formula; space group; theory; reflectivity at 450 nm [%]; reflectivity at 550 nm [%]; reflectivity at 633 nm [%]; reflectivity at 650 nm [%]
AlNi2La; P63/mmc; r²SCAN; 51; 55; 56; 56